Simulation summary

Al2CTe (space group I-42d); r²SCAN; E_f: -0.26 eV atom⁻¹
Ca7Ru16VO48 (space group P-31m, No. 162); r²SCAN; E_f: -1.62 eV atom⁻¹
SrAlGeH (space group P3m1, No. 156); an optimally tuned hybrid (PBE-based, with a spin-orbit correction); calculated difference between the minimum direct gap and the fundamental gap with the optimally tuned hybrid functional: 0.64 eV
(30-31) TaRu3 surface (space group P63/mmc, No. 194); r²SCAN; E_vac − EF: 4.66 eV
HfSnSe (space group P4/nmm), (101) surface; r²SCAN; specific surface energy: 0.53 J/m²
BaLaCuTe3 (space group Pnma, No. 62); HSE06 with spin-orbit coupling where it matters, at 300 K; hole density-of-states effective mass (HSE06): 0.63 m₀
Sc3ZrN3 (space group I-43m, No. 217), O_{i}; r²SCAN (remark: with one N atom pushed out of its site); effective volume of one added oxygen atom: -2.4 Å^3
LuSc15Ge16O56 (space group R-3m); r²SCAN; cell volume per atom: 10.1 Å³/atom
(211) HfPd surface (space group Pm-3m, No. 221); DFT-LDA; E_vac − EF: 4.01 eV
(112) LaMg6Ge2 surface (space group P4/mmm, No. 123); r²SCAN; specific surface energy: 0.78 J/m²
CaZnGa6 (space group P4/mmm, No. 123); r²SCAN; total magnetic moment per atom: 0.00 μB/atom
Sr2RhCu (space group Amm2, No. 38); r²SCAN; bulk modulus: 36 GPa
Ga2GeTe (space group I-42d), (110) surface; HSE06, as a correction to r2SCAN+rVV10; IP_HSE06: 4.88 eV; EA (HSE06, most stable surface): 3.61 eV
AgBiTe2 (space group R-3m); HSE06 with spin-orbit coupling; calculated band gap: 0.14 eV [lab value: AgBiTe2 (rocksalt (B1), Fm-3m): band gap = 0.3 eV]
LaZn2PN4 (space group I-42m, No. 121); HSE06 with spin-orbit coupling where it matters, over all directions; average electron effective mass: 0.34 m₀
Ag2CuAsSe4 (space group I-4, No. 82); r²SCAN; E_f: -0.14 eV atom⁻¹